First-principles data

We ran r2SCAN on HSE06 geometries on a pair made of a phosphorus vacancy and a cadmium-on-gallium substitution in 3C-GaP (charge +1, spin 1/2, about Cs symmetry, nucleus: Ga with 3 P at 2.32 Å, with the most spin, mean of 2 alike) (remark: this charge is never the stable one; the isotropic part lacks core polarization; in a test radical the isotropic part was over 25% off the all-electron value) and found that its Fermi contact term for ⁶⁹Ga is 90.4 MHz and its dipolar hyperfine coupling T(⁶⁹Ga) (A∥ = A_iso + 2T) is 34.7 MHz.
We ran PBEsol on HSE06 geometries on Se on As's site next to interstitial H in zinc-blende GaAs (F-43m) (charge +1, spin 1/2, about C3v symmetry, nucleus: Ga with 4 As at 2.44 to 2.45 Å, 5.86 Å from the atom with the most spin, mean of 3 alike) (remark: this charge is never the stable one; the isotropic part lacks core polarization) and found that its Fermi contact term for ⁶⁹Ga is 36.8 MHz and its dipolar hyperfine coupling T(⁶⁹Ga) (A∥ = A_iso + 2T) is 2.10 MHz.